First-principles data

* the reaction HCl* → Cl* + H* on Mo(110) precovered with 5.3 C per nm², 1.12 nm² cell: optB88-vdW//rev-vdW-DF2 (remark: the same calculation in rev-vdW-DF2 missed its lab check on clean surfaces' barriers; the layer has a lower arrangement that the search missed; any barrier to entering the layer is left out; the saddle is mainly another motion than the bond's breaking) E<sub>a</sub>,app (from the gas-phase reactant) -0.35 eV
* dissociation of adsorbed RuO<sub>4</sub> into adsorbed RuO<sub>3</sub> and O on NH-precovered Ru(0001) (5.9 NH per nm²), in-plane cell area 1.02 nm²: rev-vdW-DF2 (remark: this method missed its lab check on clean surfaces' barriers) E<sub>a</sub>,app (from the gas-phase reactant) -4.03 eV
* dissociation of adsorbed N<sub>2</sub>H<sub>4</sub> into adsorbed NH<sub>2</sub>NH and H on CH<sub>2</sub>CHCH<sub>2</sub>-precovered Rh(111) (2.0 CH<sub>2</sub>CHCH<sub>2</sub> per nm²), in-plane cell area 1.01 nm²: r²SCAN+rVV10//rev-vdW-DF2 (remark: the same calculation in rev-vdW-DF2 missed its lab check on clean surfaces' barriers; any barrier to entering the layer is left out; the slab's lower magnetic state isn't used) E<sub>a</sub>,app (from the gas-phase reactant) -0.66 eV